Simulation summary

r2SCAN+DMFT on the frontier bands at 600 K gives VAl2O5 in Cmcm (bands: r2scan, kelvin: 600) an instantaneous on-site magnetic moment along a single axis from dynamical mean-field theory applied to the frontier bands of 1 μ_B.
r2SCAN+DMFT on the frontier bands at 1100 K predicts that CaTcO3 in Pnma (bands: r2scan, kelvin: 1100) has an instantaneous on-site magnetic moment along a single axis from dynamical mean-field theory applied to the frontier bands of 2.91 μ_B.